Calculated properties

At the r²SCAN level, interstitial gold in zinc-blende aluminum phosphide shows a closest gold–phosphorus distance, charge state +1 of 2.40 Å.